At the HSE level, Sr4Sn3O10 (I4/mmm) (+0.8% biaxial strain in the (100) plane) shows a calculated lowest direct band-gap energy E_dir of 3.879 eV.